First-principles data

compound	space group	system	theory	remark	result
a-HfO$_2$ with an OH site density of 6.7 sites/nm²	-	reaction O-H* + Ru(tmm)(CO)3 → O-Ru(CO)3(tmm·H)* (Ru(tmm)(CO)3 = tricarbonyl(trimethylenemethane)ruthenium) at a full inhibitor layer of (dimethylamino)trimethylsilane (bound by SiMe3(NMe2) + H* → SiC3H9* + C2H7N; 2.5 per nm²), 1.19 nm² cell	HSE06-D3(BJ)//r²SCAN+rVV10	not checked against measurements; one patch of a glass that a learned potential made	ΔE$_r$ for forming the adsorbed products from the non-interacting reactants 0.53 eV
Janus 2H WSSe monolayer (no substrate) with substitutional Ta_W	-	-	dielectric-dependent range-separated hybrid r²SCAN	a charge is only barely stable	equilibrium charge state at midgap -1 e; maximum stable charge state 1 e; lower limit of the stable charge-state range -1 e
a-InGaZnO$_4$ (low density, 4.75 g/cc)	-	O atom (bonded to 2 In, 1 Ga and 1 Zn; 3.41 Å from the defect) at an O vacancy holding one H (charge +1; as H on metal; the missing O was bonded to 1 In and 2 Ga; nearest metals In at 2.0 Å, Ga at 2.7 Å, Ga at 2.9 Å, Zn at 3.2 Å and Zn at 3.3 Å)	r²SCAN	such values missed their lab check; a learned potential made the glass; includes a lasting rearrangement of the glass; the sign means little, as η is near 1	electric quadrupole coupling constant C_Q of the O-17 nucleus 3.22 MHz; asymmetry parameter η of the electric field gradient tensor 0.96
cubic Ir	Fm$\bar{3}$m	Br interstitial (Br$_{i}$), most stable site, Br next to 4 Ir, Br taken from Br2 gas	RPBE on rescaled r²SCAN geometries	not checked against measurements; the small cell strains the interstitial, raising its energy	solution energy without ZPE correction 10.74 eV; impurity solution energy after r2SCAN zero-point correction 10.80 eV
oxygen vacancy complexed with nitrogen in the vicinity of the interface of amorphous Al$_2$O$_3$ with bixbyite-type In$_2$O$_3$(001)	-	1.9 Å into the amorphous Al2O3 from interface 1	HSE06	one site in one model; this method missed its lab check	ε(+3/+2) above E$_V$ of bixbyite In$_2$O$_3$ 1.04 eV
4H-SiC	-	Ag incorporated on the C sublattice (Ag$_{C}$), on the 2b site with 4 Si neighbours at a mean 1.88 Å	HSE06	-	shortest Ag–Si separation, defect charge 0 2.31 Å; off-center displacement of Ag (charge state 0) 0.45 Å; shortest Ag–Si separation, defect charge -1 2.28 Å; off-center displacement of Ag (charge state -1) 0.36 Å
α-cristobalite SiO2(101) with 4.9 single silanols per nm²	-	etch step (*O)SiF3 + H2S(g) → *OH + SiF3(SH)(g) (H2S breaking the last Si-O back bond; once the site has reacted with 2 HF), 1.63 nm² cell	rev-vdW-DF2//r²SCAN+rVV10	r2SCAN+rVV10 missed its lab check on barriers	ΔE‡ relative to the adsorbed reactants 1.77 eV; barrier height relative to the separated reactants 1.29 eV; energy barrier for the back reaction from the adsorbed product complex 1.08 eV
Ti(C2H4)Cl3 adsorbed on Al-terminated Al3Ti(110)	-	-	rev-vdW-DF2	this method missed its lab check	formation energy w.r.t. Ti(s) + CH$_4$(g) + HCl(g) + H$_2$(g) -3.95 eV
the reaction Ru(acac)2(CO)2* → Ru(CH3C(O)CHC(CH2)O)(acac)(CO)2* + H* on Ru(0001) precovered with 1.9 acac per nm²	-	1.59 nm² cell, acac: acetylacetonate	harmonic transition-state theory on optB88-vdW//rev-vdW-DF2	the same calculation in rev-vdW-DF2 missed its lab check on clean surfaces' barriers; may be too fast, as any rise to the separated fragments isn't counted	decadic logarithm of the forward rate coefficient in s⁻¹ at 200 °C 10.6; decadic logarithm of the forward rate coefficient in s⁻¹ at 300 °C 11.0; decadic logarithm of the forward rate coefficient in s⁻¹ at 400 °C 11.2
W (110), bare	-	reaction [C2H6N]* + AlMe3 → Me* + [C2H6N]AlMe2 (AlMe3 = trimethylaluminium) at a full inhibitor layer of bis(dimethylamino)dimethylsilane (bound by SiMe2(NMe2)2 → SiC4H12N* + C2H6N*; 1.3 per nm²), 1.48 nm² cell	optB88-vdW//r²SCAN+rVV10	not checked against measurements; from a constrained structure, not a true saddle	TS energy relative to separated reactants -0.52 eV
one Zn atom on free-standing monolayer 1T-TiS2 with two S vacancies, one in each face and as close as they can be	-	where it lands, in a periodic sheet of 46 atoms	r²SCAN+rVV10	-	adatom-side work function 5.37 eV
gas-phase reaction SiH2(NMe3) → SiH2 + NMe3	-	-	PBE0-D3(BJ)	not checked against measurements	BDE at 298 K 147.3 kJ/mol; entropy of reaction at 298 K and 1 bar 154 J/(mol K)
β-Si3N4	P63/m	C on Si's site next to C on Si's site, charge -4, C1 but nearly Cs symmetry, local vibrational mode: the 3rd highest of 5 found about its light atoms	r²SCAN	the structure may be metastable in r2SCAN; further local modes may be missing; may lie within the host's longitudinal optical band	harm. freq. 1178 cm^-1; harmonic frequency with both ¹²C atoms of the defect replaced by ¹³C 1153 cm^-1
the gas-phase ligand exchange ZrF4 + BH3 → ZrHF3 + BH2F	-	-	CCSD(T)//ωB97X-D3(BJ)	not checked against measurements	ΔH$_r$(T = 298 K) 73.8 kJ/mol
CoAl(110) slab with one O atom substituted at the Al site 2.1 Å below its Al/Co-terminated surface	-	O relaxes off the site	BEEF-vdW on rescaled rev-vdW-DF2 geometries	the same calculation in rev-vdW-DF2 missed its lab check on pure metals	incorporation energy of O in place of Al (vs. gaseous H$_2$O less H$_2$ for O, crystalline Al for the removed atom) 3.91 eV; ΔE$_{seg}$ (this site minus the equivalent site at 4.1 Å depth) -0.68 eV
gaseous CoCp(CO)(N2)	-	name: carbonyl(cyclopentadienyl)(dinitrogen)cobalt	r²SCAN-D4//ωB97X-D3(BJ)	not checked against measurements; the double hybrid and the other functionals disagree; the ion is at best metastable	vertical detachment energy (VDE) of the anion 1.45 eV
reaction MoCp(CO)(NO)* → Mo(CO)(NO)* + (Cp)* on Mo(110)	-	-	harmonic transition-state theory on RPBE//rev-vdW-DF2	a much lower path may exist; an earlier saddle may be higher; no saddle, and the path may rise further	decadic logarithm of the forward rate coefficient in s⁻¹ at 200 °C -12.2; decadic logarithm of the forward rate coefficient in s⁻¹ at 300 °C -7.9; decadic logarithm of the forward rate coefficient in s⁻¹ at 400 °C -4.9; log10 of the reverse rate constant in s⁻¹ at 300 °C, per site at unit coverages -2.9
Si(100)-(2×1), with one H on each dimer atom	-	etch step (*Si)2(*SiH)SnF + HF(g) + H2O(g) → (*Si)2SnF2 + *SiH2 + H2O(g) (HF breaking the Sn-Si dimer bond, with H2O as the proton's relay; Sn in place of the reacting Si atom), 1.18 nm² cell	r²SCAN+rVV10	not checked against measurements	E(slab with both reactants co-adsorbed) − E(slab) − ΣE(isolated molecules) -1.12 eV; E$_{rxn}$ (non-interacting products minus non-interacting reactants) -0.58 eV; final-state energy relative to the separated reactants (products still adsorbed) -1.02 eV; E$_{des}$ of the gaseous product 0.44 eV
cubic rocksalt (B1) AlN with calcium and titanium substituting 16.7% and 16.7% of the cations, respectively	-	stress-free, one quasi-random Al32Ca8Ti8N48 cell	HSE06 on r²SCAN+rVV10 geometries	the same calculation in r2SCAN+rVV10 missed its lab check	total energy difference with respect to the wurtzite phase 258.6 meV per formula unit
an O vacancy with added 2 F near the interface of amorphous Al2O3 on amorphous InGaZn4O7	-	0.2 Å into the amorphous InGaZn4O7 from interface 2	r²SCAN	one site in one model; a lower structure may be missing; not checked against measurements	ΔE of the passivation reaction with F$_2$ molecules as reference, E$_F$ = midgap of a-InGaZn$_4$O$_7$ (ΔE < 0 exothermic) -7.18 eV; energy change on passivating with 2 HF and liberating H$_2$ (negative if exothermic), E$_F$ at mid-gap of amorphous InGaZn$_4$O$_7$ -1.54 eV
amorphous In-Zn mixed oxide with a molar In-to-Zn ratio of 1:1	-	O atom (bonded to 3 In and 1 Zn; 3.42 Å from the defect) at interstitial H (charge +1; as a hydroxyl; nearest metals Zn at 2.4 Å, Zn at 2.6 Å, In at 2.6 Å, In at 2.8 Å and In at 3.0 Å)	LAK on r²SCAN geometries	such values missed their lab check; a learned potential made the glass; the sign means little, as η is near 1	electric quadrupole coupling constant C_Q of the O-17 nucleus 2.14 MHz
interstitial H at the coincidence interface of tetragonal MoSi2(110) with Ti(0001)	-	one solute atom per 0.71 nm², matched at 4:9 surface cells, rotated by 0.1°, Ti strained by 2.8% and 2.5%	r²SCAN	not checked against measurements; an idealized interface, with no sites tried inside the Ti	lowest segregation energy relative to an interstitial site in bulk MoSi$_2$ (negative = favored) -1.94 eV
gas-phase dissociative electron attachment e⁻ + InMe3(OH2) → InMe3⁻ + H2O	-	-	CCSD(T)//ωB97X-D3(BJ)	not checked against measurements	thermodynamic energy threshold E$_{thr}$ at 0 K 0.12 eV
NaCl-type MgO	-	(111) film at +1% biaxial strain, space group R-3m, pseudocubic axes a ≤ b ≤ c	r²SCAN+rVV10	this method missed its lab check; r2SCAN+rVV10 missed a lab check of how strain shifts anatase's soft mode	ω$_{soft}$ (E ∥ a) 396 cm^-1; soft-mode frequency ω$_s$ in the b direction 396 cm^-1; soft-mode frequency ω$_s$ in the c direction 396 cm^-1; ratio of the soft-mode dielectric strength to the ionic permittivity along a 0.33; soft-mode share of the b-axis lattice permittivity 0.33; soft-mode fraction of the ionic dielectric constant along c 0.33
gas-phase reaction SnMe3(nPr) → SnMe3 + nPr	-	-	a collision-limit estimate on PBE0-D3(BJ)	not checked against measurements	log₁₀ of the upper-bound high-pressure-limit rate coefficient in s⁻¹ at 200 °C -9.8; log₁₀ of the upper-bound high-pressure-limit rate coefficient in s⁻¹ at 300 °C -4.6; log₁₀ of the upper-bound high-pressure-limit rate coefficient in s⁻¹ at 400 °C -1.0
non-crystalline Al$_2$O$_3$ carrying 7.2 fluorine atoms per nm² of surface	-	F atom (bonded to Xe, and to Al of the surface) of intact adsorbed XeF2, coverage 0.90 per nm²	r²SCAN ΔSCF on r²SCAN+rVV10 geometries	its lab check passed, but had no case like this; one small patch, and a learned potential made the glass; the surface is metastable, as it has a lower form; at best metastable, as a reacted form is lower; less sure, as electrons probably drifted into a level that the hole pulls down	F 1s core-electron binding energy (CEBE) from the adsorbate-free substrate's vacuum level on a scale anchored to one measured line 692.72 eV
amorphous In-Ga-Zn oxide (In:Ga:Zn = 1:1:2)	-	Ga atom (neighbours O at 1.83, 1.85, 1.86 and 1.97 Å; nearest metal Zn at 3.18 Å), defect-free, quenched sample 5	r²SCAN ΔSCF	not checked against measurements; a learned potential made the glass	Ga 2p XPS binding energy shift vs. the mean over Ga atoms in the defect-free film -0.06 eV
cyclo[C(C)CCHCHCH]* → CCHCHCHCC* on Rh(111)	-	-	r²SCAN+rVV10//rev-vdW-DF2	the same calculation in rev-vdW-DF2 missed its lab check; the slab's lower magnetic state isn't used	energy barrier for the surface reaction from the adsorbed initial state 0.79 eV
the reaction PO* → O* + P* on Ni/Si-terminated NiSi(111)	-	-	harmonic transition-state theory on optB88-vdW//rev-vdW-DF2	the same calculation in rev-vdW-DF2 missed its lab check on barriers; no saddle, as the path falls straight to the products	decadic logarithm of the forward rate coefficient in s⁻¹ at 200 °C 9.8; decadic logarithm of the forward rate coefficient in s⁻¹ at 300 °C 10.4; decadic logarithm of the forward rate coefficient in s⁻¹ at 400 °C 10.7; log10 of the reverse rate constant in s⁻¹ at 300 °C, per site at unit coverages 3.7
wurtzite-structure ZnO with 16.7% of its cation sites occupied by Cd	-	stress-free, one quasi-random Zn40Cd8O48 cell	r²SCAN+rVV10	-	mean net Bader charge of Zn 1.29 e; mean net Bader charge of Cd 1.21 e; mean net Bader charge of O -1.27 e
extra O atom at an interstitial site in a stack of monoclinic HfO$_2$(001) between Ti$_3$AlC(001) electrodes	-	4.1 Å inside the electrode from interface 1, 7.5×10¹³ per cm²	r²SCAN	one site in one model; not checked against measurements	formation energy at the metal gate Fermi level, chemical potential from O$_2$ molecules -4.16 eV
cubic RuAl	Pm$\bar{3}$m	C interstitial (C$_{i}$), most stable site, C next to 2 Al and 4 Ru, C taken from CH4 with release of H2	r²SCAN	not checked against measurements	solution energy without ZPE correction 2.52 eV; dissolution energy including zero-point vibrational energy 1.97 eV